First-principles data

compound  method  result
gas-phase protolysis MoCp2Cl2 + HI → MoCp2ClI + HCl  ωB97X-D3(BJ)  new Mo–I bond length in the first product 2.76 angstrom; Mayer bond order between the newly bonded Mo and I atoms in the first product 0.98; Hirshfeld charge of Mo in the first product 0.46 e; distance between the newly bonded H and Cl atoms in the second product 1.28 angstrom; H-Cl Mayer BO (bond formed, product 2) 0.99
exchange reaction MoO₂F₂(g) + SiH₂I₂(g) → MoO₂FI(g) + SiH₂FI(g)  ωB97X-D3(BJ)  new Mo–I bond length in the first product 2.58 angstrom; Mayer bond order between the newly bonded Mo and I atoms in the first product 1.11; Hirshfeld charge of Mo in the first product 0.92 e; distance between the newly bonded Si and F atoms in the second product 1.60 angstrom; Si-F Mayer BO (bond formed, product 2) 1.11; Hirshfeld charge of the silicon atom in the second product 0.39 e
MoI₄ + SiCl₃ → MoI₃ + SiCl₃I (abstraction, gas phase)  ωB97X-D3(BJ)  reacting Mo-I bond length in reactant 1 2.53 angstrom; Mayer bond order (MBO) of the reactive Mo–I bond in the first reactant 1.28; first reactant's Hirshfeld charge on molybdenum 0.34 e